Simulation summary

| Crystal | Space group | System | Theory | Remark | Result |
|---|---|---|---|---|---|
| ordered WS1.5Se0.5 | - | two-dimensional (2D) nanosheet, biaxial in-plane strain ε = +3% | DFT (PBE) | doubtful | electron affinity χ 4.09 eV |
| Ge2SiC | P-4m2 | +2% biaxial strain in the (001) plane | revPBE+D3(BJ) | - | atomic volume 16.6 Å³ per atom |
| Ga1 N2 Y1 | No. 156 | - | HSE06 hybrid DFT | - | theoretical direct band gap 2.108 eV |
| Al1 F6 Li1 Zn1 | No. 149 | - | PW91 | - | effective mass of electrons 0.57 m0 |